crystal; system; method; remark; result
amorphous InGaZnO4 of low density (4.75 g/cm³); O atom (neighbours Ga at 1.81 Å (which has 4 O), Ga at 1.89 Å (4 O), Zn at 2.04 Å (4 O)), defect-free, quenched sample 4, 1 eV broadening, energy scale calibrated to ZnO's measured peak; r²SCAN with half a core hole; "not checked against measurements; a learned potential made the glass"; "oxygen K-edge photoabsorption cross section at peak 1 of 2 1.21 Mb; absolute height of the 2nd of 2 peaks in the oxygen K-edge absorption spectrum 1.11 Mb"
amorphous mixed oxide of indium, gallium and zinc in the atomic proportions 2:1:2; "O atom (neighbours Ga at 1.78 Å (which has 4 O), Ga at 1.85 Å (4 O), In at 2.16 Å (6 O); 2.92 Å from the defect) at an O vacancy (charge +2; the missing O was bonded to 1 In and 2 Ga; nearest metals Ga at 2.6 Å, In at 2.7 Å, Ga at 2.8 Å, Zn at 3.3 Å and Ga at 3.3 Å), 1 eV broadening, energies calibrated against the measured ZnO peak"; r²SCAN with half a core hole; "not checked against measurements; a learned potential made the glass"; "oxygen K-edge photoabsorption cross section at peak 1 of 3 0.79 Mb; absolute height of the 2nd of 3 peaks in the oxygen K-edge absorption spectrum 0.93 Mb; oxygen K-edge X-ray absorption cross section at peak 3 of 3 1.19 Mb"